First-principles data

When τ-zirconium bis(monohydrogen orthophosphate) is calculated with r2SCAN, the Zr 4d orbital occupancy per atom is 1.7, the VBM-referenced center of mass of the occupied Zr 4d partial DOS is -3.88 eV, the H 1s orbital occupancy per atom is 0.3, the VBM-referenced center of mass of the occupied H 1s partial DOS is -7.50 eV, the P 3p orbital occupancy per atom is 1.1 and the VBM-referenced center of mass of the occupied P 3p partial DOS is -5.13 eV.
When monoclinic K3GdP2O8 [P21/m] is calculated with r2SCAN, the P 3p orbital occupancy per atom is 1.1, the VBM-referenced center of mass of the occupied P 3p partial DOS is -4.76 eV, the O 2p orbital occupancy per atom is 5.1 and the VBM-referenced center of mass of the occupied O 2p partial DOS is -2.41 eV.
When monoclinic Sc4CPS2 [P2/m] is calculated with r2SCAN, the S 3p orbital occupancy per atom is 4.8 and the centroid of the occupied S 3p PDOS (EF = 0) is -4.77 eV.
We ran r2SCAN on trigonal actinium magnesium tantalum oxide (Ac3Mg2TaO9) [P-3m1] and found that its O 2p orbital occupancy per atom is 5.0 and its VBM-referenced center of mass of the occupied O 2p partial DOS is -2.18 eV.